orthorhombic Al4 Ti1 W1 (space group #43) by DFT (PBEsol) => density 5.128 g/cm³, mean distance to the nearest neighbour 2.636 Å, lattice constant a 5.345 Å, lattice constant b 9.341 Å, lattice constant c 17.62 Å, mean distance from Al to its 15 nearest neighbours 3.254 Å
ordered In0.5Ga0.5Se, neutral indium antisite on the gallium site (In(Ga)) in a sheet, calculated in a cell of 32 atoms by PBE0@PBE => ionization potential 6.7 eV
CaV2O6 (space group C2/m), neutral Ca interstitial, 27-atom cell by PW91 => net spin moment of the cell 2 μB, largest spin moment on one atom 0.516 μB
chalcopyrite MgSnAs2 (space group I-42d) by HSE06@PBE => calculated band gap 1.2 eV
HfZrO4 (space group Pc), (010) surface, 5.0 Å film by DFT-LDA => ionization potential 7.4 eV
Na3As-type sodium antimonide, (0001) facet, 14.3 Å thick film by HSE06@PBE => ionization potential 3.1 eV [experiment: Na3Sb (P63/mmc): ionisation energy 3.1 eV (film, photoelectric threshold energy, photoemission threshold)]
trigonal C3 Ge1 Si3 Sn1 (space group #156), substitutional antimony impurity at the germanium site (Sb(Ge)), site fraction 1/4 by DFT (PBEsol) => substitution energy 1.1 eV
InGa2Al2As5 (space group Cm), neutral As vacancy (next to 1 Ga and 3 In), 30-atom cell, from the pure elements by DFT (PBEsol) (remark: doubtful) => formation energy 1.6 eV
orthorhombic Co1 Ni3 Si8 (space group #65) by DFT (PBEsol) => lattice constant a 7.577 Å, lattice constant b 10.67 Å, lattice constant c 3.795 Å
ilmenite sodium bismuthate(V) (space group #148), (11-20) facet, 11.2 Å thick film by DFT (r2SCAN) => ionization potential 7.2 eV
HfZr2Ti2N5 (space group Cm), O substituting for N (next to 1 Hf, 1 Ti and 4 Zr), 1 in 15 by DFT (PBEsol) => substitution energy -1.5 eV
orthorhombic Al1 As1 Ni2 (space group #26), (010) facet, 11.1 Å thick film by DFT (PBEsol) => mean distance to the nearest neighbour 2.320 Å, distance between the film's outermost nuclei 10.39 Å, shortest distance between two atoms 2.225 Å